First-principles data

formula	space group	method	ratio of the DMFT effective mass to the band mass	Sommerfeld coefficient γ per formula unit from DMFT [mJ/(mol K²)]	maximum instantaneous local moment along a single axis (DMFT) [μ_B]	largest long-time local moment (z component, paramagnetic DMFT) [μ_B]	DMFT bandgap Eg in the PM phase [eV]
SrLaTiO₄	P4/nmm	PBEsol+DMFT at 600 K, paramagnetic	2.1	21.1	1.31	0.5	0.0